- bixbyite In2O3 (space group Ia-3), Cu on In's site, charge -1, spin 1/2, on the In site with 6 O at a mean 2.19 Å, about C2 symmetry, nucleus: In with 6 O at 2.13 to 2.23 Å, 3.72 Å from the atom with the most spin, mean of 2 alike: HSE06 hybrid DFT ¹¹⁵In nuclear quadrupole coupling constant 112 MHz, EFG asymmetry parameter η 0.86, N↑ − N↓ in the atom's Voronoi cell 0.001 electrons
- InGaZnO4 (space group P2/m, no. 10), vacancy-silicon pair (VIn–SiGa), Ga and Zn ordered in rows, charge -1, spin 1/2, on the In site with 6 O at a mean 2.19 Å, about C1 symmetry, nucleus: In with 6 O at 2.13 to 2.23 Å, 5.1 Å from the atom with the most spin: HSE06 hybrid DFT (remark: the sign means little, as η is near 1) ¹¹⁵In nuclear quadrupole coupling constant -159 MHz, EFG asymmetry parameter η 0.95